| formula | system | functional | remark | ¹⁷O quadrupole coupling constant (C_Q) [MHz] |
|---|---|---|---|---|
| a-InGaZnO₄ (low density, 5.24 g/cc) | O atom (bonded to 1 In, 1 Ga and 1 Zn; 3.87 Å from the defect) at interstitial H (charge +1; as a hydroxyl; nearest metals Ga at 2.3 Å, Zn at 2.5 Å, In at 2.6 Å, Ga at 2.8 Å and Zn at 3.4 Å) | LAK on r²SCAN geometries | such values missed their lab check; a learned potential made the glass; includes a lasting rearrangement of the glass | 4.67 |